DFT results

β-Si₃N₄(0001) with 6.0 Si-H/nm² and 6.0 NH/nm², reaction Si-H* + MoF6 → Si-F* + MoHF5, 1.50 nm² cell; r2SCAN+rVV10; d_TS(Si–F) of the bond formed in the reaction: 1.93 Å; d_TS(Mo–H) of the bond formed in the reaction: 1.84 Å; d_TS(Si–H) of the bond cleaved in the reaction: 1.78 Å; d_TS(Mo–F) of the bond cleaved in the reaction: 2.05 Å; lower bound for the imaginary normal-mode frequency of the first-order saddle point: 128 cm⁻¹; zero-point energy difference between the transition state and the separated reactants: 0.00 eV
H-passivated 4H-SiC(0001) with one H atom per top-layer Si, reaction Si-H* + MoF6 → Si-F* + MoHF5, 0.98 nm² cell; r2SCAN+rVV10 (remark: on the hexagonally stacked one of this polytype's two terraces); d_TS(Si–F) of the bond formed in the reaction: 2.16 Å; d_TS(Mo–H) of the bond formed in the reaction: 1.91 Å; d_TS(Si–H) of the bond cleaved in the reaction: 1.70 Å; d_TS(Mo–F) of the bond cleaved in the reaction: 2.03 Å; lower bound for the imaginary normal-mode frequency of the first-order saddle point: 196 cm⁻¹; zero-point energy difference between the transition state and the separated reactants: 0.00 eV